First-principles data

low-density a-InGaZnO4 model with ρ = 5.53 g·cm⁻³, In atom (bonded to 5 O; to 6 O without the defect; 2.64 Å from the defect) at an O vacancy (charge +2; the missing O was bonded to 3 In and 1 Ga; nearest metals Ga at 2.1 Å, In at 2.3 Å, In at 2.6 Å, In at 2.6 Å and Ga at 3.3 Å) | DFT (r2SCAN) (remark: such values missed their lab check, which had only other elements; a learned potential made the glass; includes a lasting rearrangement of the glass) | ¹¹⁵In quadrupolar coupling constant C_Q: 433 MHz | ηQ: 0.20